Computed values

| Crystal | Symmetry | Theory | Remark | Alloy formation enthalpy from the C2/m parent compounds FeNb2S6 and FeNb2Te6 [meV per atom] |
|---|---|---|---|---|
| monoclinic Nb2FeTe5S | Cm | MACE-MPA-0 (machine-learned potential) | doubtful: it includes the strain energy of another functional's geometry | 11.15 |